r2SCAN predicts that hexagonal Al2HfN3 [P6_3mc, no. 186] has a calculated bandgap energy of 0.0 eV. r2SCAN gives hexagonal Ru3Pt3Ga [P6_3/m, no. 176] a ΔHf of -0.2 eV atom⁻¹. r2SCAN predicts that HoCrO4 [P21/c] has a ΔHf of -2.8 eV atom⁻¹. r2SCAN predicts that tetragonal MgTa2Mn [P4/nmm, no. 129] has a ρ_calc of 10.61 g/cm3, an energy relative to the most stable decomposition products of 32 meV/atom, a cohesive energy Ec of 5.25 eV atom⁻¹ and a DOS at the Fermi level of 0.40 per eV per atom. r2SCAN gives W2Ni3B [P63/mmc] (remark: the magnetic order is undecided) a magnetic moment of 0.3 μ_B/atom. r2SCAN predicts that tetragonal Co2Ni4B [P4/mbm, no. 127] has a ΔHf of -0.1 eV atom⁻¹. r2SCAN+rVV10 predicts that tetragonal Cu3InAlBi3 [P4/nmm, no. 129] has a magnetic moment of 0.0 μ_B/atom. r2SCAN predicts that a (130)-oriented surface of monoclinic Fe7Al [C2/m, no. 12] has a vacuum work function of 3.9 eV. r2SCAN+U gives triclinic LaMnHfO5 [P1, no. 1] a calculated direct band gap of 1.36 eV. r2SCAN predicts that a (10-13)-oriented surface of hexagonal SrAuAs [P6_3/mmc, no. 194] has a vacuum work function of 2.8 eV. r2SCAN gives hexagonal Y6CrTe2 [P-62m, no. 189] a ρ_calc of 5.51 g/cm3, an energy relative to the most stable decomposition products of 42 meV/atom, a cohesive energy Ec of 4.30 eV atom⁻¹ and a DOS at the Fermi level of 0.63 per eV per atom. TASK gives Ca2SnS4 [Fd-3m] a calculated energy difference ΔEg between the smallest direct and fundamental band gaps in TASK of 0.00 eV. r2SCAN gives trigonal SrW3 [P-3m1, no. 164] (remark: the magnetic order is undecided) a maximum magnetic moment on an individual atom of 0.12 Bohr magnetons, a saturation magnetisation μ_0M_s of 0.00 T and a modulus of the electron spin polarization P(EF) of 11 %. r2SCAN predicts that cubic MnNiAs [F-43m, no. 216] has a ρ_calc of 7.10 g/cm3, a cohesive energy Ec of 4.00 eV atom⁻¹ and a DOS at the Fermi level of 0.29 per eV per atom. r2SCAN predicts that a (110)-oriented surface of tetragonal TiMnCo4Ge2 [I4_1/amd, no. 141] has a vacuum work function of 4.5 eV. r2SCAN predicts that MnNi3Al4 [R-3m] has a shear elastic modulus of 69 GPa and a Young's modulus E of 176 GPa.